Calculated properties

Within DFT (PBE), wurtzite InN [P63mc] (+3.6% biaxial strain in the (0001) plane) is found to have an elastic strain energy of 27.88 meV atom⁻¹ and an average in-plane normal stress (+ tensile, − compressive) of 7.483 GPa.

NaAlSi [P4/nmm] (+1% (001) biaxial strain) was studied in SevenNet-0 (machine-learned potential), where its elastic strain energy equals 0.799 meV atom⁻¹ and its average in-plane normal stress (+ tensile, − compressive) equals 0.594 GPa.